Computed values

WAl (P4/mmm), on the lattice of TiAl; SevenNet-0 (machine-learned potential); softest optical mode frequency at q = 0 (negative if unstable): -37.30 cm^-1
orthorhombic La4Pt2CuAg5 (Fmm2); BEEF-vdW; average DOS within approximately ±0.4 eV of the Fermi level: 0.737 states/eV per atom
orthorhombic Ba2In6BiSb (Amm2); rMS-RPBEl (remark: doubtful: it includes the strain energy of another functional's geometry); formation energy per atom: -0.4 eV/atom
rhombohedral BaIn2PbCl6 (R3), on the lattice of SrIn2PbCl6; DD-RSH-CAM; calculated bandgap energy: 4.5 eV
τ-MnAl (P4/mmm), -2.4% biaxial strain in the (110) plane; DFT-r2SCAN; softest optical mode frequency at q = 0 (negative if unstable): 275.3 cm^-1
BaCo2Cu (Cm); r²SCAN+rVV10; net magnetization: 0.6 μB/atom
orthorhombic CsAg2I3 (Immm); WC (remark: without LO-TO splitting); highest-frequency Γ mode without LO–TO splitting: 130 cm^-1
trigonal B3GaAs4 (P3m1), on the lattice of B3GaP4; DFT-r2SCAN; average DOS within approximately ±0.2 eV of the Fermi level: 0.101 states/eV per atom
tetragonal CdBi2SiN4 (I-42m), at 10 GPa; DFT-HSE06; calculated bandgap energy: 0.0 eV
tetragonal Sc2PtPd (P4/mmm); DFT-PBEsol; cell volume per atom: 17 A^3/atom
rhombohedral ordered Rb0.5K0.5Br (R-3m); evGW0@r²SCAN; calculated Eg^dir: 7.534 eV
AlIn2GaS2Se4 (P1); DFT-r2SCAN; ρ_calc: 4.415 g/cm³; mean nearest-neighbour (NN) spacing: 2.336 Å; a-axis lattice constant: 6.858 Å; unit-cell parameter b: 6.862 Å; unit cell dimension c: 6.896 Å; average distance d_avg from Ga to the 4 nearest atoms: 2.391 Å